Computed values

Within DD-r2SCAN + one-dimensional multiphonon theory with HSE06 coupling, tellurium at a substitutional site complexed with antimony at a substitutional site in c-silicon (net spin 0 μB at charge +1 and 1 μB at charge 0) (remark: it has rearranged away from the named sites; depends on the cell's size; from an extrapolated curve; near or past the s-wave limit, so it only shows fast capture; such values missed their lab check badly, and real capture can be far faster) is found to have an electron capture cross-section σ_n at 300 K via direct multiphonon emission, defect charge q = +1 before capture of 4.4e-14 cm².
Within rev-vdW-DF2, CH2CH2I on F-precovered Rh(111) (9.9 F/nm²) (1.01 nm² cell) is found to have a minimum adsorbate–surface C–Rh distance of 2.13 Å, a minimum adsorbate–surface I–Rh distance of 2.68 Å, a C-H bond length of the adsorbed species of 1.10 Å, a carbon–carbon bond length in the adsorbate of 1.49 Å and a C-I bond length of the adsorbed species of 2.21 Å.
an antipolar o-ZrO2 (211) film (Pbca, freestanding, 5 cation layers thick) (indexed on a 10.1 × 5.3 × 5.1 Å cell, at +3% biaxial strain, bare) was studied in r2SCAN+rVV10 (remark: not checked against measurements; it may have no barrier to the lower form; only metastable), where its surface stress along the 7.54 Å cell edge (tensile positive) equals -0.58 N/m, its surface stress in the in-plane direction orthogonal to the 7.54 Å edge of the surface cell (positive values tensile) equals -3.09 N/m and its abs. shear surface stress (along the 7.54 Å cell axis) equals 2.36 N/m.
Within HSE06 ΔSCF on r2SCAN geometries, germanium substituting for aluminum complexed with gallium substituting for aluminum in α-aluminum oxide (charge -1, atom: O with 2 Al at 1.81 to 1.83 Å, 1 Ga at 2.00 Å and 1 Ge at 2.30 Å, 2.0 Å from the defect) (remark: such values missed their lab check) is found to have an E_B(O 1s) − E_B(O 1s, perfect crystal) of -1.24 eV.
Within r2SCAN on r2SCAN+rVV10 geometries, a C atom (in C7H9Mn; bonded to H, 2 C and Mn; one of 4 alike) of the adsorbed product of the step O-H* + Mn(EtCp)2 → O-Mn(EtCp)* + EtCpH on α-cristobalite SiO2(101) surface with 4.9 single silanol groups per nm² (coverage 0.61 per nm²) (remark: the product may have lower forms) is found to have a Q_Bader of C (ground state) of -0.20 e, a Q_Bader of C (final state, incl. core-hole charge) of -1.27 e, a gain in QTAIM electron population of the adsorbate due to the core hole (exaggerates the charge transfer) of 0.12 and a difference between the highest and lowest initial-state C 1s shifts of like atoms of 0.20 eV.
Within PBEsol, Li on Ti's site in rock-salt TiC [Fm-3m] (remark: not checked against measurements) is found to have a trace of the relaxation volume tensor of 0.6 Å³, a rate of change of formation energy with (001) in-plane biaxial tensile strain of -15 meV/% and a strain derivative of the defect formation energy under uniaxial tension along [100] of -6 meV/%.
Within RPBE//rev-vdW-DF2, the elementary step CH3CH2I* → CH2CH2I* + H* on PF3-covered Ru(0001) with 2.9 preadsorbed PF3 per nm² (1.02 nm² cell) (remark: not checked against measurements; an adsorbed state may be short-lived) is found to have a reaction energy at infinite separation of the adsorbed species of 0.57 eV.
Within r2SCAN+rVV10, a surface O atom (bonded to 2 Zn, and to W of the adsorbate; 0.3 Å above the adsorbate-free surface's top heavy atom) beside the adsorbed product of the step WF6 → WF5* + F* on bare wurtzite ZnO(10-10) (coverage 0.75 per nm²) (remark: the product may have lower forms) is found to have a shortest O–Zn bond length of 2.09 Å, a maximum O–Zn bond length of 2.10 Å and an interatomic distance of the O-W bond (substrate to adsorbate) of 1.81 Å.
Within r2SCAN, a Zn atom (with a share of the trapped electrons; neighbours O at 1.97, 2.04 and 2.13 Å; nearest metal In at 2.57 Å; 2.4 Å from the defect) at interstitial H (charge -1; as a hydroxyl; nearest metals Zn at 2.4 Å, Zn at 2.4 Å, Zn at 2.4 Å, Ga at 2.6 Å and In at 2.7 Å) in non-crystalline In–Ga–Zn oxide with [In]:[Ga]:[Zn] = 1:3:2 (remark: a learned potential made the glass; metals trap two of the electrons, and in HSE06 such forms are almost never as stable as charge +1; includes a lasting rearrangement of the glass) is found to have a sphere-projected s population difference for the same atom (defective minus defect-free) of 0.06.
Within harmonic transition-state theory on optB88-vdW//rev-vdW-DF2, the reaction C2H2* → CHC* + H* on Ru/Si-terminated CsCl-type RuSi(110) with 9.3 SiCl per nm² preadsorbed (0.97 nm² cell) (remark: the same calculation in rev-vdW-DF2 missed its lab check on clean surfaces' barriers; the layer has a lower arrangement that the search missed; the surface itself rearranges; the layer rearranges into a lower form than its reference) is found to have a log₁₀ of the reaction probability per gas-surface collision at 300 °C, without blocking by the layer of -6.1.
oxygen interstitial near the heterointerface of an amorphous HfO2 film on amorphous In3GaZn2O8 (1.0 Å into the amorphous HfO2 from interface 1, bonded to 2 Hf + 1 O + 1 Zn at charge +2, bonded to 1 Hf + 1 In + 1 Zn at charge -2) was studied in HSE06 (remark: one site in one model; this method missed its lab check; includes rebonding), where its ΔQ (0/-2) equals 14.6 amu^½ Å.
Al on Ge's site next to Al on Ge's site in rutile GeO2 [P42/mnm] (charge 0, spin 1, about Cs symmetry, nucleus: Al with 6 O at 1.82 to 1.98 Å, part of the defect, 1.98 Å from the atom with the most spin) was studied in HSE06, where its ²⁷Al nuclear quadrupole coupling constant (NQCC) equals 4.45 MHz, its EFG asymmetry (V_xx − V_yy)/V_zz equals 0.87, its net spin within the atom's Voronoi cell equals -0.013 electrons, its s contribution to the site's PAW-sphere spin magnetisation equals -0.003 electrons, its site-projected net spin of p character (PAW sphere) equals -0.007 electrons and its d-projected spin magnetization within the atom's PAW sphere equals -0.003 electrons.
The reaction O-H* + SiH(NMe2)3 → O-SiH(NMe2)2* + HNMe2 (first ligand exchange) on hydroxylated monoclinic HfO2(001), with 7.6 bridging OH per nm² (1.06 nm² cell) was studied in HSE06-D3(BJ)//r2SCAN+rVV10, where its computed thin-slab E_g including surface states prior to reaction equals 5.94 eV, its E_HOMO (slab, vs. vacuum, before reaction) equals -7.85 eV, its slab LUMO energy relative to vacuum before the reaction step equals -1.92 eV, its computed HOMO–LUMO gap of the thin slab at the TS (including surface states) equals 4.13 eV, its computed final-state band gap E_g of the thin slab (with surface states, without any gas-phase product) equals 4.88 eV and its vacuum-aligned highest occupied eigenvalue of the slab in the final state without any gas-phase product equals -6.08 eV.
Within r2SCAN+rVV10, layered hexagonal (held flat) GaN with Fe on 8.33% of the cation sites (stress-free, one quasi-random Ga44Fe4N48 cell) is found to have a V per cation of 22.20 Å³, a c-to-a ratio of 1.412 and a total spin moment of the supercell, FM-initialized of 20 Bohr magnetons.
GaN(10-10) with one NH2 on each top Ga and one H on each top N, after adsorption of 6.1 HCl per nm² (0.99 nm² cell) was studied in r2SCAN+rVV10 (remark: from a provisional projection), where its mean ICOHP for H-N pairs where the added H binds to 1 N equals -8.45 eV and its ⟨ICOBI⟩(H–N), added H, CN_N = 1 equals 0.79.
The reaction Al-O + H2O → Al-OH + H-O of one molecule with one Al-O bond in LaAlO3 in the amorphous state (at one 1.71 Å bond picked for a low transition state, with the attacked Al bonded to 4 O, and the leaving O to 1 Al and 2 La at angles of 128° and 130° to the bond) was studied in r2SCAN on r2SCAN+rVV10 geometries (remark: barely checked against measurements; a learned potential made the glass; other bonds change too; probably about 0.2 eV too low, to judge by coupled cluster on molecules; the search is unsure in glasses with a metal; includes the molecule's move from another atom, where it may react more easily; the attacked bond doesn't fully break), where its energy barrier relative to the most stable pre-reaction complex at the bond equals 0.29 eV.
the surface reaction CH2CH2C(O)CHCCCH_ads → CH2CH2CO_ads + CHCCCH_ads over Ir(100) was studied in r2SCAN+rVV10//rev-vdW-DF2 (remark: not checked against measurements), where its reaction energy at infinite separation of the adsorbed species equals -0.51 eV.
Within collision-limit rate theory on ωB97M-V//ωB97X-D3(BJ), the gas-phase ligand exchange ScH2Br + BH3 → ScH3 + BH2Br (remark: not checked against measurements; no saddle was found, and the real rate may be far lower; the pair may be trapped as a complex) is found to have a common logarithm of an upper bound on the second-order rate coefficient in cm³ molecule⁻¹ s⁻¹ at 100 °C in the infinite-pressure limit of -29.0, a common logarithm of an upper bound on the second-order rate coefficient in cm³ molecule⁻¹ s⁻¹ at 200 °C in the infinite-pressure limit of -24.8, a common logarithm of an upper bound on the second-order rate coefficient in cm³ molecule⁻¹ s⁻¹ at 300 °C in the infinite-pressure limit of -22.1 and a common logarithm of an upper bound on the second-order rate coefficient in cm³ molecule⁻¹ s⁻¹ at 400 °C in the infinite-pressure limit of -20.2.
Within HSE06, a Si atom (bonded to 1 O at 1.62 Å and 2 Si at 2.30 to 2.31 Å; 0.0 Å from the defect's centre; 0.9 Å into the Si from the interface) at a Si dangling bond (backed by two Si and one O) (charge +1; 0.9 Å into the Si from the interface) in a stack of HfO2-on-silicon system with (001) substrate orientation (remark: one small model of the interface) is found to have an IAO atomic charge of silicon in the electronic ground state of 0.83 e.
Within PBEsol on r2SCAN+rVV10 geometries, a polar o-phase (Pca21) Hf0.5Zr0.5O2 (111) layer between two grounded Ir (111) contacts (6 cation planes thick, ordered alloy, fcc Ir strained to fit the film, abrupt single-domain model, polarization counted from cubic fluorite, with 1/2 O removed and 1/2 F added for each outermost cation at its top interface, polarized toward the top interface) (remark: not checked against measurements; includes any change in the interface's reconstruction) is found to have an energy change from the stoichiometric interface (relative to O2 and F2 at 0 K, uncorrected) of -0.47 eV per O replaced.
the ionization of [Mg(SO4)(H2O)5] in water to its conjugate base [Mg(SO4)(OH)(H2O)4]⁻ and H⁺ (ligand, in any protonation state: sulfate) was studied in LC-ωPBE-D3(BJ)/SMD//B3LYP-D4 with no outer waters and a literature proton hydration energy (remark: the same calculation in ωB97M-V/SMD missed its lab check; the method's mean absolute error on like measurements is 4.1 log units), where its −log K_a at 25 °C equals 16.2.
Within HSE06 on r2SCAN geometries, interstitially incorporated Mn in amorphous Si3N4 (charge +1, mean over cells) (remark: not checked against measurements; a learned potential made the glass; the guest binds to a flaw of the glass in some cells; a lower path may be missing) is found to have a diffusion barrier for 10 Å of travel starting at the global-minimum site of 3.59 eV.
The iodine interstitial in trinickel aluminide (Ni3Al) [Pm-3m, cubic] (most stable site, I takes a site of Al and pushes that atom out, I next to 12 Ni, one Al atom moved from its own site to a site of Ni, host Ni displaced off the lattice sites) was studied in r2SCAN (remark: run without spin, though r2SCAN would give the crystal moments), where its nearest I–Ni separation equals 2.30 Å, its I offset from the closest perfect-lattice Al position (a vacancy) equals 0.32 Å and its shortest I–V_Ni distance equals 2.8 Å.
Within r2SCAN with a full core hole, an O atom (neighbours Ga at 1.80 Å (which has 4 O), In at 2.05 Å (6 O), In at 2.16 Å (6 O); 2.2 Å from the defect) at an O vacancy (charge +2; the missing O was bonded to 1 In and 2 Ga; nearest metals Ga at 2.3 Å, In at 2.5 Å, Ga at 2.6 Å, In at 3.1 Å and In at 3.6 Å) in non-crystalline In–Ga–Zn oxide with [In]:[Ga]:[Zn] = 2:1:1 (remark: such values missed their lab check; a learned potential made the glass) is found to have a shift in the O K-edge absorption threshold with respect to the same atom without the defect of 0.08 eV and a shift in the center of gravity of the O K-edge absorption relative to the same atom without the defect of 0.19 eV.
outward diffusion of C at the Si/Ti-terminated C54-TiSi2(131) surface (axes a < b < c, 1.4 C atoms/nm², from its most stable site up to 2.15 Å deep to that on the surface) was studied in BEEF-vdW + harmonic transition-state theory on rescaled rev-vdW-DF2 geometries and vibrations (remark: not checked against measurements; a host atom moved far off its site; a lower minimum on the inner side makes the barrier from there higher; the highest saddle may be that of a move along the surface; rough, as the saddle is mainly a motion of other atoms; the saddle leads to a state with a displaced host atom), where its log₁₀[k(200 °C)/s⁻¹] equals 9.5, its log₁₀[k(300 °C)/s⁻¹] equals 10.1 and its log₁₀[k(400 °C)/s⁻¹] equals 10.5.
Within r2SCAN+rVV10, a single Ir adatom at a close-packed step of Nb(110) (remark: this method missed its lab check on barriers; the adatom is metastable, as it's lower once it enters or rearranges the surface; the slab's magnetism may be an artefact) is found to have an E_a for hopping along the step foot of 0.550 eV.
Within harmonic transition-state theory on optB88-vdW//rev-vdW-DF2, the reaction Hf(cyclo[CCHCHCHCH])(CH3)2(Cp)* → Hf(CH3)2(Cp)* + cyclo[CCHCHCHCH]* on Si-terminated HfSi(210) (axes b < c < a) (remark: the same calculation in rev-vdW-DF2 missed its lab check on barriers) is found to have a log10 k_b (s⁻¹ per site, unit coverages) at 300 °C of -0.7.
Within r2SCAN, Mn diffusion along the Cu(111)/Ti(0001) coincidence interface (matched at 4:3 surface cells, rotated by 30°, Ti strained by -0.6% and -0.6%) (remark: this method missed its lab check; an idealized interface) is found to have an energy difference between substitutional Mn and the most stable state of Mn there of 0.00 eV and an energy of the Mn_Cu–V_Cu pair relative to the most stable Mn state there of 0.57 eV.
Within ωB97M-V//ωB97X-D3(BJ), the gas-phase dissociation TiCl3(Me-amd) → TiCl2(Me-amd) + Cl (Me-amd: N,N'-dimethylacetamidinato) (remark: not checked against measurements) is found to have a 0 K bond dissociation energy of 3.16 eV.
Within DD-PBE0 on HSE06 geometries, vanadium substituting for silicon complexed with fluorine substituting for carbon in 4H-silicon carbide [P6_3mc, hexagonal] (4H polytype, charge +1, spin 3/2, on the hexagonal site of C and the quasi-cubic site of Si, about C1 symmetry, nucleus: Si with 4 C at 1.85 to 1.89 Å, 3.08 Å from the atom with the most spin) (remark: this charge is never the stable one; a state with opposed spins is lower; the ground state is unsure) is found to have a net spin within the atom's Voronoi cell of 0.021 electrons.
Within r2SCAN, an O vacancy with added H near the Al2O3/As-terminated In0.5Ga0.5As(001) interface (1.0 Å into the amorphous Al2O3 from interface 1, the upper As-terminated (001) face of In0.5Ga0.5As against Al2O3) (remark: one site in one model; includes a wider rearrangement of the stack; not checked against measurements) is found to have a binding energy of H relative to a free H atom (positive if bound), charge state 0 before and after binding of 0.95 eV, an E_bind(H) (relative to the isolated atom, ε_F at the VBM of In0.5Ga0.5As, positive if exothermic) of 1.62 eV, a H binding energy E_b (free-atom reference, positive if bound, E_F at In0.5Ga0.5As midgap) of 1.53 eV and an E_b vs. free H atom (E_F = E_c of In0.5Ga0.5As, > 0 if bound) of 1.43 eV.
An ordered alloy with Cu substituting for 1 of 8 Ti atoms in titanium mononitride (TiN) [Fm-3m, cubic] (neutral Ti7CuN8 cell of symmetry R3m, in tension along [100], other stresses relaxed) was studied in r2SCAN (remark: the cell distorts with no load, and only one orientation of that was followed), where its lateral strain normal to both the tensile axis and [011] at 9.4% elongation equals -1.9 % and its lateral strain normal to both the tensile axis and [011] at 10% elongation equals -2.0 %.